Calculations on a neutral tantalum vacancy defect (VTa) (8-fold site) in Ta4Mo3 (I4/mmm) (35-atom cell) with r2SCAN yield an average DOS within approximately ±0.4 eV of the Fermi level of 0.895 states/eV per atom. With r²SCAN+SOC, we obtain for Sb substituting for Ge (site 2 of 3) in Sn3Ge5 (Fmm2) (1 in 20) an average DOS within approximately ±0.4 eV of the Fermi level of 0.137 states/eV per atom. With r²SCAN+SOC, we obtain for neutral antisite zirconium on the palladium sublattice (ZrPd) (site 2 of 3) in Zr3Pd5 (P4/mmm) (32-atom cell) an average DOS within approximately ±0.4 eV of the Fermi level of 0.656 states/eV per atom. Calculations on Sr2Au4Al3Ge (P-4m2) with r2SCAN yield an average DOS within approximately ±0.4 eV of the Fermi level of 0.390 states/eV per atom. With r2SCAN, we obtain for a substitutional nickel impurity at the silicon site (NiSi) (site 3 of 3) in La2RhPt3Si4 (P-4m2) (25% Ni) (remark: doubtful: the average over energy may be far from the value at the Fermi level itself, and can even change the other way) an average DOS within approximately ±0.4 eV of the Fermi level of 0.542 states/eV per atom. With PBEsol, we obtain for Pb substituting for In (site 3 of 3) in Ba2Ag3In4Ga (C222) (1 in 12) an average DOS within approximately ±0.4 eV of the Fermi level of 0.537 states/eV per atom. Calculations on CsRbLiCdF6 (F-43m) with r2SCAN yield an average DOS within approximately ±0.4 eV of the Fermi level of 0.781 states/eV per atom. With r²SCAN+rVV10, we obtain for NbV3Te8 (R-3m) an average DOS within approximately ±0.4 eV of the Fermi level of 0.595 states/eV per atom, a spin polarization near the Fermi level of 49.09 % and a maximum atom-resolved spin moment of 1.702 Bohr magnetons. With PBEsol, we obtain for a substitutional bromine impurity at the sulfur site (BrS) (6-fold site) in Nb3S4 (P63/m) (1 in 16) an average DOS within approximately ±0.4 eV of the Fermi level of 0.390 states/eV per atom. With r2SCAN, we obtain for a substitutional titanium impurity at the tantalum site (TiTa) (site 2 of 2) in Ta3Nb4C7 (R-3m) (16.7% Ti) an average DOS within approximately ±0.4 eV of the Fermi level of 0.327 states/eV per atom. With r2SCAN, we obtain for neutral antisite rhodium on the silicon sublattice (RhSi) (3-fold site) in LaRhSi2 (P21/m) (32-atom cell) an average DOS within approximately ±0.4 eV of the Fermi level of 0.481 states/eV per atom. With r²SCAN+SOC, we obtain for neutral antisite lead on the mercury sublattice (PbHg) in PbSn2HgTe4 (P2/m) (32-atom cell) an average DOS within approximately ±0.4 eV of the Fermi level of 0.298 states/eV per atom.